At the DFT (r2SCAN) level, an O atom (bonded to 1 In, 1 Ga and 1 Zn; to 1 In, 1 Ga and 2 Zn without the defect; 2.72 Å from the defect) at an O vacancy (charge 0; the missing O was bonded to 2 In and 1 Zn; nearest metals In at 1.6 Å, In at 1.7 Å, Zn at 2.2 Å, Ga at 3.2 Å and Zn at 3.3 Å) in low-density amorphous InGaZnO4 (5.24 g/cm³) (remark: such values missed their lab check; a learned potential made the glass) shows a quadrupole coupling C_Q of ¹⁷O of 4.50 MHz and a field-gradient asymmetry η of 0.80.